DFT results

alpha-GeSe (Pnma), Bi on Se's site, with the pure elements as reservoirs / HSE06 (remark: not checked against measurements) / defect formation enthalpy with the Fermi energy at midgap 1.73 eV / stable charge state q at midgap EF -1 e / charge-state +1 formation energy (EF at the VB maximum) 1.77 eV / charge-state 0 formation energy (EF at the VB maximum) 2.00 eV / charge-state -1 formation energy (EF at the VB maximum) 2.42 eV
tetragonal GeO₂, scandium dopant on a germanium site, with the pure elements as reservoirs / HSE06 (remark: a hybrid suits this metal reservoir poorly; not checked against measurements) / defect formation enthalpy with the Fermi energy at midgap -3.55 eV / stable charge state q at midgap EF -1 e / charge-state 0 formation energy (EF at the VB maximum) -1.91 eV / charge-state -1 formation energy (EF at the VB maximum) -1.66 eV
InAl3As4 (P-43m), interstitial N, an ordered alloy, with the pure elements as reservoirs / rev-vdW-DF2 with HSE06 band edges (remark: a lower state may be missing; not checked against measurements) / defect formation enthalpy with the Fermi energy at midgap 1.77 eV / stable charge state q at midgap EF -1 e
cubic Al₄Sb₃As (P-43m), sulfur dopant on an arsenic site, an ordered alloy, with the pure elements as reservoirs / HSE06 (remark: not checked against measurements) / defect formation enthalpy with the Fermi energy at midgap -0.05 eV / stable charge state q at midgap EF 1 e / charge-state +1 formation energy (EF at the VB maximum) -0.76 eV
zinc-blende BP (F-43m), lithium dopant on a boron site, with the pure elements as reservoirs / r2SCAN with HSE06 band edges (remark: not checked against measurements) / defect formation enthalpy with the Fermi energy at midgap 3.83 eV / stable charge state q at midgap EF -1 e
tetragonal TiBaO₃, potassium dopant on a titanium site, with the pure elements as reservoirs / r2SCAN with HSE06 band edges (remark: the perfect host is probably unstable at 0 K; not checked against measurements) / defect formation enthalpy with the Fermi energy at midgap 9.12 eV / stable charge state q at midgap EF -3 e
zinc-blende ZnS (F-43m), F on S's site, with the pure elements as reservoirs / r2SCAN with HSE06 band edges (remark: not checked against measurements) / defect formation enthalpy with the Fermi energy at midgap -0.90 eV / stable charge state q at midgap EF 1 e
cubic Al₃InP₄ (P-43m), iron at an interstitial site, an ordered alloy, with the pure elements as reservoirs / rev-vdW-DF2 with HSE06 band edges (remark: a lower state may be missing; not checked against measurements) / defect formation enthalpy with the Fermi energy at midgap 2.15 eV / stable charge state q at midgap EF 1 e
Al2SbAs (P-4m2), H on Sb's site, an ordered alloy, with the pure elements as reservoirs / HSE06 (remark: not checked against measurements) / defect formation enthalpy with the Fermi energy at midgap 2.31 eV / stable charge state q at midgap EF 0.00 e / charge-state +2 formation energy (EF at the VB maximum) 1.79 eV / charge-state 0 formation energy (EF at the VB maximum) 2.31 eV
2H-MoTe₂ (P6₃/mmc), iron dopant on a molybdenum site, with the pure elements as reservoirs / rev-vdW-DF2 with HSE06 band edges (remark: not checked against measurements) / defect formation enthalpy with the Fermi energy at midgap 1.55 eV / stable charge state q at midgap EF 0.00 e
GaSb, rhodium dopant on a gallium site, with the pure elements as reservoirs / r2SCAN+rVV10 with HSE06 band edges (remark: an unsure finite-size correction; a lower state may be missing; not checked against measurements) / defect formation enthalpy with the Fermi energy at midgap 1.29 eV / stable charge state q at midgap EF 0.00 e
MgZnSe2 (P-4m2), As on Zn's site, an ordered alloy, with the pure elements as reservoirs / rev-vdW-DF2 with HSE06 band edges (remark: not checked against measurements) / defect formation enthalpy with the Fermi energy at midgap 2.35 eV / stable charge state q at midgap EF 1 e
monoclinic Al₇ScN₈ (Cm), gadolinium dopant on a scandium site, an ordered alloy, with the pure elements as reservoirs / rev-vdW-DF2 with HSE06 band edges (remark: the guest's 4f shell is frozen; not checked against measurements) / defect formation enthalpy with the Fermi energy at midgap 2.07 eV / stable charge state q at midgap EF 0.00 e
monoclinic As₂Se₃ (P2₁/c), nickel at an interstitial site, with the pure elements as reservoirs / HSE06 (remark: a lower state may be missing; a hybrid suits this metal reservoir poorly; not checked against measurements) / defect formation enthalpy with the Fermi energy at midgap -0.13 eV / stable charge state q at midgap EF 1 e / charge-state +2 formation energy (EF at the VB maximum) -1.67 eV / charge-state +1 formation energy (EF at the VB maximum) -1.15 eV / charge-state 0 formation energy (EF at the VB maximum) 0.23 eV / charge-state -2 formation energy (EF at the VB maximum) 4.15 eV
luzonite Ga3AlAs4 (P-43m), interstitial O, an ordered alloy, with the pure elements as reservoirs / r2SCAN with HSE06 band edges (remark: a lower state may be missing; not checked against measurements) / defect formation enthalpy with the Fermi energy at midgap -1.56 eV / stable charge state q at midgap EF 0.00 e
monoclinic Al₇BN₈ (Cm), phosphorus dopant on a nitrogen site, an ordered alloy, on the 2a site with 1 B + 3 Al neighbours at a mean 1.83 Å, with the pure elements as reservoirs / rev-vdW-DF2 with HSE06 band edges (remark: not checked against measurements) / defect formation enthalpy with the Fermi energy at midgap 4.17 eV / stable charge state q at midgap EF 0.00 e
monoclinic BiSbTe₃ (P2/m), germanium dopant on a bismuth site, an ordered alloy, with the pure elements as reservoirs / HSE06 (remark: an unsure finite-size correction; not checked against measurements) / defect formation enthalpy with the Fermi energy at midgap 0.40 eV / stable charge state q at midgap EF -1 e / charge-state -1 formation energy (EF at the VB maximum) 0.71 eV
Al8SbAs7 (F-43m), Bi on Al's site, an ordered alloy, on the 16e site with 4 As neighbours at a mean 2.48 Å, with the pure elements as reservoirs / r2SCAN with HSE06 band edges (remark: not checked against measurements) / defect formation enthalpy with the Fermi energy at midgap 2.43 eV / stable charge state q at midgap EF 0.00 e
cubic Zn₄SeS₃ (P-43m), gadolinium dopant on a zinc site, an ordered alloy, with the pure elements as reservoirs / rev-vdW-DF2 with HSE06 band edges (remark: the guest's 4f shell is frozen; not checked against measurements) / defect formation enthalpy with the Fermi energy at midgap -1.43 eV / stable charge state q at midgap EF 1 e
GaAl7N8 (Cm), Gd on Al's site, an ordered alloy, on the 2a site with 4 N neighbours at a mean 1.90 Å, with the pure elements as reservoirs / HSE06 (remark: the guest's 4f shell is frozen; not checked against measurements) / defect formation enthalpy with the Fermi energy at midgap 1.92 eV / stable charge state q at midgap EF 0.00 e / charge-state +1 formation energy (EF at the VB maximum) 1.70 eV / charge-state 0 formation energy (EF at the VB maximum) 1.92 eV
rhombohedral MoS₂, magnesium at an interstitial site, with the pure elements as reservoirs / HSE06 (remark: a lower state may be missing; not checked against measurements) / defect formation enthalpy with the Fermi energy at midgap -0.14 eV
tetragonal HfSiO₄ (I4₁/amd), lead dopant on a hafnium site, with the pure elements as reservoirs / rev-vdW-DF2 with HSE06 band edges (remark: not checked against measurements) / defect formation enthalpy with the Fermi energy at midgap 9.23 eV / stable charge state q at midgap EF -1 e
zircon-type ZrSiO₄, manganese at an interstitial site, with the pure elements as reservoirs / rev-vdW-DF2 with HSE06 band edges (remark: a lower state may be missing; not checked against measurements) / defect formation enthalpy with the Fermi energy at midgap 2.94 eV / stable charge state q at midgap EF 2 e
MgZnO2 (Pmc21), Mn on Zn's site, an ordered alloy, with the pure elements as reservoirs / r2SCAN with HSE06 band edges (remark: not checked against measurements) / defect formation enthalpy with the Fermi energy at midgap -0.51 eV / stable charge state q at midgap EF 0.00 e
tetragonal AlGaSb₂ (P-4m2), strontium dopant on an aluminum site, an ordered alloy, with the pure elements as reservoirs / rev-vdW-DF2 with HSE06 band edges (remark: not converged with the cell's size; not checked against measurements) / defect formation enthalpy with the Fermi energy at midgap 0.68 eV / stable charge state q at midgap EF -1 e
cubic AlGa₃P₄ (P-43m), nickel dopant on an aluminum site, an ordered alloy, with the pure elements as reservoirs / HSE06 (remark: a hybrid suits this metal reservoir poorly; not checked against measurements) / defect formation enthalpy with the Fermi energy at midgap 1.55 eV / stable charge state q at midgap EF -1 e / charge-state 0 formation energy (EF at the VB maximum) 2.14 eV / charge-state -1 formation energy (EF at the VB maximum) 2.69 eV / charge-state -2 formation energy (EF at the VB maximum) 4.37 eV
CdTe, palladium at an interstitial site, with the pure elements as reservoirs / rev-vdW-DF2 with HSE06 band edges (remark: a lower state may be missing; not checked against measurements) / defect formation enthalpy with the Fermi energy at midgap 0.77 eV / stable charge state q at midgap EF 0.00 e
rhombohedral Bi₂Se₃ (R-3m), hydrogen dopant on a selenium site, on the 6c site with 3 Bi neighbours at a mean 2.85 Å, with the pure elements as reservoirs / rev-vdW-DF2 with HSE06 band edges (remark: not checked against measurements) / defect formation enthalpy with the Fermi energy at midgap 1.67 eV / stable charge state q at midgap EF 1 e